Computed values

formula & space group & system & theory & remark & electron effective mass [m0] \\
\hline
HfLi$_{4}$S$_{4}$ & I$\bar{4}$2m & - & DFT-PBEsol & - & 0.68 \\
CH2ClI & Pna21 & +0.5% biaxial strain in the (001) plane & r2SCAN+D3(BJ) & - & 1.40 \\
calcite-type FeBO$_{3}$ & - & under uniaxial strain of -2% in the [0001] direction & DFT-r2SCAN & doubtful & 3.81 \\
SrTeWO$_{6}$ & P3 & same cell size and shape as BaTeWO$_{6}$ & DFT-PBEsol & - & 4.54 \\
Sr5N2Se2 & C2/m & -3% biaxial strain in the (001) plane & DFT-PBEsol & - & 0.24 \\
NiAs-type MgTe & P63/mmc & +1% uniaxial strain along [11-20] & MN12-L & - & 0.33 \\
NbBiO$_{4}$ & Cmc2$_{1}$ & under uniaxial strain of -2% in the [010] direction & LAK & - & 0.86 \\
ordered Ba$_{0.5}$Sr$_{0.5}$Tl$_{2}$Se$_{2}$ & P2/m & same cell size and shape as BaSrTl$_{4}$S$_{4}$ & DFT-r2SCAN & - & 0.41 \\
Sc2CdS4 & Fd-3m & - & DFT-r2SCAN & - & 0.30 \\
Sn3Pb5O8 & I4mm & - & rSCAN & - & 0.33 \\
pseudobrookite-type TiAl$_{2}$O$_{5}$ & - & -1.2% biaxial strain parallel to (001) & DFT-r2SCAN & - & 2.42 \\
Sr2As2O2S3 & C2/m & - & DFT-r2SCAN & doubtful & 0.40 \\